Calculated properties

Task: estimate the ωB97X-D3(BJ) result for an intermediate of the gas-phase oxidative addition Rh(MeCp) + H2 → RhH2(MeCp) (multiplicity = 3, bonds present: both old and new).
Answer: entropy at 298 K and 1 bar relative to the separated reactants -98.2 J/(mol K), total Hirshfeld charge on the first reactant's atoms 0.01 e and net spin population on the first reactant's atoms 1.93

Task: estimate the ωB97M-V//ωB97X-D3(BJ) result for the gas-phase dissociative ionization e⁻ + TiCl4(SMe2) → TiCl4 + Me2S⁺ + 2 e⁻ (remark: not checked against measurements).
Answer: thermochemical threshold energy at 0 K 9.06 eV

Q: What does CCSD(T)//ωB97X-D3(BJ) give for the gas-phase dissociative ionization e⁻ + SiMe3Br → SiMe2Br + CH3⁺ + 2 e⁻ (remark: not checked against measurements)?
A: The thermochemical threshold energy at 0 K is 13.73 eV.

Q: What does RPA@PBEsol//r²SCAN+rVV10 give for SiMe3(OMe) adsorbed on bare α-Al2O3(0001) (coverage 0.73 per nm², intact) (remark: not checked against measurements; at best metastable, as a reacted form is lower in r2SCAN+rVV10)?
A: The adsorption energy (negative if bound) is -1.75 eV.

Task: estimate the RPBE//r²SCAN+rVV10 result for the reaction SiH2CH3* + H* → SiH2* + CH4(g) (elimination from an adsorbed fragment; the group's CH3 leaves with the other site's H) at two bonded surface atoms (Ge-SiH2CH3 and Ge-H) on otherwise hydrogen-covered (110) surface of silicon (cell area 1.25 nm²) (remark: not checked against measurements).
Answer: reaction energy (to the separated products, at the best site found) 0.94 eV

Q: What does ωB97M-V//ωB97X-D3(BJ) give for the gas-phase dissociative electron attachment e⁻ + SnH3(NEt2) → SnH2(NEt2)⁻ + H (remark: not checked against measurements)?
A: The thermochemical threshold energy at 0 K is 1.13 eV.

Q: What does RPBE on r²SCAN geometries give for nickel incorporated on the cobalt sublattice in CoSi₂ (Fm3̄m) (element-rich limits at μi = μi(pure element) or where a vacancy formation energy reaches zero, other compounds neglected) (remark: not checked against measurements)?
A: The solution energy (Co-rich, Ni from bulk Ni) is -0.04 eV and the solution energy (Si-rich, Ni from bulk Ni) is -1.28 eV.

Q: What does ωB97M-V//ωB97X-D3(BJ) give for gaseous SiMeEt (name: ethyl(methyl)silicon)?
A: The adiabatic electron affinity is 0.38 eV.

Task: estimate the transition-state theory on CCSD(T)//PBE0-D3(BJ) with Lindemann falloff result for the gas-phase reaction CH3CH(CH3)NHCCH → CH3CHCH2 + CHCNH2 (remark: the same calculation in ωB97M-V missed its lab check on main-group rates).
Answer: log10 of the rate constant in s⁻¹ (300 °C, in 100 Pa of N2) -12.4

Task: estimate the r²SCAN+rVV10 result for the reaction H2S(g) → SH* + H* (dissociative adsorption) at the two atoms of one dimer (bare Si and bare Si) on otherwise H-covered Si(001)-2×1 (2.36 nm² cell) (remark: not checked against measurements).
Answer: adsorption energy before reaction (negative if bound) -0.73 eV and reaction energy (from the separated reactants to the product) -2.76 eV

Q: What does LDA give for wurtzite AlN alloyed with Sr and Zr at 8.33% and 8.33% of the cation sites, respectively (zero pressure, one Al₄₀Sr₄Zr₄N₄₈ SQS, single-domain state) (remark: the same calculation in r2SCAN+rVV10 missed its lab check)?
A: The piezoelectric constant d33 is 9.1 pm/V, the piezoelectric constant d31 is -3.9 pm/V, the piezoelectric constant d15 is -4.9 pm/V and the piezoelectric constant d33,f of a clamped film (along c) is 5.88 pm/V.

Task: estimate the a collision-limit estimate on ωB97M(2)//PBE0-D3(BJ) result for the gas-phase reaction SI → S + I (remark: not checked against measurements; spin-orbit coupling is treated only roughly).
Answer: log10 of an upper bound on the high-pressure rate constant in s⁻¹ (200 °C) -8.3, log10 of an upper bound on the high-pressure rate constant in s⁻¹ (300 °C) -4.2 and log10 of an upper bound on the high-pressure rate constant in s⁻¹ (400 °C) -1.4

Q: What does r2SCAN give for S on O's site next to interstitial Cu in α-quartz SiO2 (P3221) (charge +1)?
A: The Bader charge of Si (one atom 2.2 Å from the defect's centre) is 3.15 e, the Bader charge of Si (one atom 2.3 Å from the defect's centre) is 3.15 e, the Bader charge of O (one atom 2.5 Å from the defect's centre) is -1.63 e, the Bader charge of O (mean over 2 atoms 2.8 Å from the defect's centre) is -1.62 e, the Bader charge of O (one atom 2.9 Å from the defect's centre) is -1.59 e and the Bader charge of O (one atom 3.0 Å from the defect's centre) is -1.62 e.

Task: estimate the LAK with a full core hole on r²SCAN geometries result for an O atom (neighbours Ga at 1.86 Å (which has 4 O), Zn at 1.98 Å (5 O), Ga at 2.09 Å (6 O), In at 2.39 Å (3 O); 3.49 Å from the defect) at an O vacancy (charge 0; the missing O was bonded to 1 In, 1 Ga and 2 Zn; nearest metals In at 1.5 Å, Ga at 1.8 Å, Zn at 2.2 Å, Zn at 2.7 Å and Ga at 3.5 Å) in amorphous InGaZnO₄ cooled from the melt at 3 K/ps (broadened by 1 eV, energy scale aligned to the experimental peak of ZnO) (remark: not checked against measurements; a learned potential made the glass; includes a lasting rearrangement of the glass).
Answer: peak cross-section of the O K-edge absorption (1st of 2 peaks) 1.15 Mb and peak cross-section of the O K-edge absorption (2nd of 2 peaks) 0.74 Mb

Task: estimate the ωB97M-V//r²SCAN+rVV10 result for the reaction O-H* + Ru(EtCp)2 → O-Ru(EtCp)* + EtCpH (Ru(EtCp)2 = bis(ethylcyclopentadienyl)ruthenium) at a full inhibitor layer of 3-hexyne (bound by hexyne + H* → C6H11*; 2.5 per nm²), less one molecule per cell, on amorphous HfO₂ with 6.7×10¹⁴ OH/cm² (surface cell area 1.19 nm²) (remark: not checked against measurements; crowded by its periodic images; from a constrained structure, not a true saddle; one patch of a glass that a learned potential made).
Answer: activation barrier (from the adsorbed state) 2.60 eV

Q: What does PBE0-D3(BJ)//ωB97X-D3(BJ) give for the gas-phase dissociation Ni(MeCp)F → Ni(MeCp) + F (remark: not checked against measurements)?
A: The bond dissociation energy at 0 K is 5.23 eV.